DFT results

Within DFT (r2SCAN), an In atom (bonded to 6 O; 3.98 Å from the defect) at an O vacancy holding two H (charge 0; as two H on metals; the missing O was bonded to 3 In and 1 Zn; nearest metals In at 2.1 Å, In at 2.3 Å, Zn at 2.3 Å, In at 2.4 Å and Zn at 2.9 Å) in InGaZnO4 with an amorphous structure (remark: such values missed their lab check, which had only other elements; a learned potential made the glass; includes a lasting rearrangement of the glass) is found to have a C_Q(¹¹⁵In) of -118 MHz and an electric field gradient asymmetry parameter of 0.86. Within HSE06 on r2SCAN geometries, an In atom (bonded to 6 O; 3.95 Å from the defect) at interstitial H (charge -1; as H on metal; nearest metals Zn at 1.7 Å, Zn at 1.8 Å, Zn at 2.7 Å, Zn at 3.1 Å and Zn at 3.2 Å) in amorphous mixed oxide of indium, gallium and zinc in the atomic proportions 5:1:6 (remark: such values missed their lab check, which had only other elements; a learned potential made the glass; usually not the lowest form at this charge) is found to have a C_Q(¹¹⁵In) of 310 MHz. Within HSE06 on r2SCAN geometries, an In atom (bonded to 6 O; 3.40 Å from the defect) at an O vacancy holding two H (charge 0; as two H on metals; the missing O was bonded to 2 In and 1 Zn; nearest metals In at 2.1 Å, In at 2.1 Å, Zn at 2.2 Å, In at 3.2 Å and Zn at 3.2 Å) in amorphous mixed oxide of indium, gallium and zinc in the atomic proportions 5:1:3 (remark: such values missed their lab check, which had only other elements; a learned potential made the glass; the sign means little, as η is near 1) is found to have a C_Q(¹¹⁵In) of -152 MHz. Within LAK on r2SCAN geometries, an In atom (bonded to 5 O; 3.97 Å from the defect) at an O vacancy holding two H (charge +2; as one H on metal and a hydroxyl; the missing O was bonded to 4 In; nearest metals In at 1.9 Å, In at 2.2 Å, In at 2.3 Å, In at 2.3 Å and Zn at 3.5 Å) in amorphous In-Zn-O with In:Zn = 1:1 (remark: such values missed their lab check, which had only other elements; a learned potential made the glass) is found to have a C_Q(¹¹⁵In) of 208 MHz. An In atom (neighbours O at 2.06, 2.09, 2.12, 2.15 and 2.17 Å; nearest metal In at 3.23 Å; 3.88 Å from the defect) at interstitial H (charge +1; as a hydroxyl; nearest metals Ga at 2.4 Å, In at 2.6 Å, In at 2.9 Å, In at 3.1 Å and In at 3.3 Å) in amorphous mixed oxide of indium, gallium and zinc in the atomic proportions 10:1:1 was studied in DFT (r2SCAN) (remark: such values missed their lab check, which had only other elements; a learned potential made the glass; includes a lasting rearrangement of the glass), where its C_Q(¹¹⁵In) equals 194 MHz and its electric field gradient asymmetry parameter equals 0.43. An In atom (bonded to 5 O; 2.24 Å from the defect) at an O vacancy holding one H (charge +1; as H on metal; the missing O was bonded to 3 In and 1 Zn; nearest metals Zn at 2.2 Å, In at 2.2 Å, In at 2.3 Å, In at 2.3 Å and Zn at 3.4 Å) in amorphous In-Zn-O with In:Zn = 2:1 was studied in LAK on r2SCAN geometries (remark: such values missed their lab check, which had only other elements; a learned potential made the glass), where its C_Q(¹¹⁵In) equals -146 MHz. Within LAK on r2SCAN geometries, an In atom (bonded to 5 O; to 6 O without the defect; 2.66 Å from the defect) at an O vacancy (charge +2; the missing O was bonded to 4 In; nearest metals In at 2.2 Å, In at 2.3 Å, In at 2.3 Å, In at 2.7 Å and In at 3.6 Å) in In2O3 with an amorphous structure (remark: such values missed their lab check, which had only other elements; a learned potential made the glass; includes a lasting rearrangement of the glass) is found to have a C_Q(¹¹⁵In) of 345 MHz. Within LAK on r2SCAN geometries, an In atom (neighbours O at 2.06, 2.12, 2.17, 2.20 and 2.25 Å; nearest metal Zn at 3.04 Å; 2.66 Å from the defect) at interstitial H (charge +1; as a hydroxyl; nearest metals Zn at 2.4 Å, In at 2.7 Å, In at 2.7 Å, In at 2.7 Å and Ga at 3.4 Å) in amorphous mixed oxide of indium, gallium and zinc in the atomic proportions 3:1:2 (remark: such values missed their lab check, which had only other elements; a learned potential made the glass) is found to have a C_Q(¹¹⁵In) of -297 MHz and an electric field gradient asymmetry parameter of 0.73. An In atom (bonded to 5 O and 1 H; to 5 O without the defect; 2.07 Å from the defect) at an O vacancy holding two H (charge 0; as two H on metals; the missing O was bonded to 1 In and 2 Zn; nearest metals Zn at 2.2 Å, In at 2.2 Å, Zn at 2.4 Å, In at 2.9 Å and Zn at 3.2 Å) in amorphous mixed oxide of indium, gallium and zinc in the atomic proportions 2:1:3 was studied in LAK on r2SCAN geometries (remark: such values missed their lab check, which had only other elements; a learned potential made the glass), where its C_Q(¹¹⁵In) equals -194 MHz. Within HSE06 on r2SCAN geometries, an In atom (bonded to 5 O at 2.01 to 2.45 Å) in amorphous mixed oxide of indium, gallium and zinc in the atomic proportions 2:1:1 (defect-free, quenched sample 3) (remark: such values missed their lab check, which had only other elements; a learned potential made the glass) is found to have a C_Q(¹¹⁵In) of -430 MHz. An In atom (bonded to 5 O; 2.70 Å from the defect) at interstitial H (charge -1; as a hydroxyl; nearest metals In at 2.7 Å, In at 2.7 Å, In at 2.7 Å, In at 2.8 Å and In at 2.9 Å) in amorphous In-Ga-O with In:Ga = 3:1 was studied in HSE06 on r2SCAN geometries (remark: such values missed their lab check, which had only other elements; a learned potential made the glass; it may ionize in a larger cell; metals trap two of the electrons, and in HSE06 such forms are almost never as stable as charge +1), where its C_Q(¹¹⁵In) equals -348 MHz. Within DFT (r2SCAN), an In atom (with a share of the trapped electrons; neighbours O at 2.15, 2.18, 2.19 and 2.28 Å; nearest metal In at 2.81 Å; 3.21 Å from the defect) at interstitial H (charge -1; as a hydroxyl; nearest metals Ga at 2.3 Å, In at 2.4 Å, In at 2.6 Å, Zn at 2.7 Å and In at 2.7 Å) in amorphous mixed oxide of indium, gallium and zinc in the atomic proportions 4:1:1 (remark: such values missed their lab check, which had only other elements; a learned potential made the glass; metals trap two of the electrons, and in HSE06 such forms are almost never as stable as charge +1) is found to have a C_Q(¹¹⁵In) of -231 MHz and an electric field gradient asymmetry parameter of 0.62. An In atom (with a share of the trapped electrons; neighbours O at 2.12, 2.14 and 2.16 Å; H at 2.11 Å; nearest metal In at 2.83 Å; 2.11 Å from the defect) at an O vacancy holding one H (charge -1; as H on metal; the missing O was bonded to 2 In and 1 Ga; nearest metals Ga at 1.7 Å, In at 2.3 Å, In at 2.4 Å, Ga at 3.1 Å and In at 3.2 Å) in amorphous In-Ga-O with In:Ga = 1:1 was studied in HSE06 on r2SCAN geometries (remark: such values missed their lab check, which had only other elements; a learned potential made the glass; metals trap two of the electrons, and in HSE06 such forms are almost never as stable as charge +1; the sign means little, as η is near 1), where its C_Q(¹¹⁵In) equals -286 MHz and its electric field gradient asymmetry parameter equals 0.98. Within LAK on r2SCAN geometries, an In atom (bonded to 5 O; 3.04 Å from the defect) at interstitial H (charge -1; as H on metal; nearest metals Zn at 1.7 Å, Zn at 1.7 Å, In at 2.6 Å, Zn at 2.8 Å and Zn at 3.0 Å) in amorphous In-Zn-O with In:Zn = 1:3 (remark: such values missed their lab check, which had only other elements; a learned potential made the glass; usually not the lowest form at this charge; includes a lasting rearrangement of the glass) is found to have a C_Q(¹¹⁵In) of -311 MHz. An In atom (bonded to 5 O; 3.15 Å from the defect) at an O vacancy holding two H (charge 0; as two H on metals; the missing O was bonded to 3 In and 1 Ga; nearest metals Ga at 1.8 Å, In at 2.3 Å, In at 2.7 Å, In at 2.7 Å and In at 3.4 Å) in amorphous mixed oxide of indium, gallium and zinc in the atomic proportions 3:1:1 was studied in HSE06 on r2SCAN geometries (remark: such values missed their lab check, which had only other elements; a learned potential made the glass), where its C_Q(¹¹⁵In) equals -201 MHz. An In atom (neighbours O at 2.01, 2.07, 2.08 and 2.58 Å; H at 1.89 Å; nearest metal Ga at 3.07 Å; 1.89 Å from the defect) at an O vacancy holding one H (charge +1; as H on metal; the missing O was bonded to 2 In and 2 Zn; nearest metals In at 2.0 Å, Zn at 2.2 Å, In at 2.3 Å, Zn at 2.6 Å and In at 3.4 Å) in amorphous mixed oxide of indium, gallium and zinc in the atomic proportions 4:2:3 was studied in DFT (r2SCAN) (remark: such values missed their lab check, which had only other elements; a learned potential made the glass; the sign means little, as η is near 1), where its C_Q(¹¹⁵In) equals 154 MHz and its electric field gradient asymmetry parameter equals 0.98.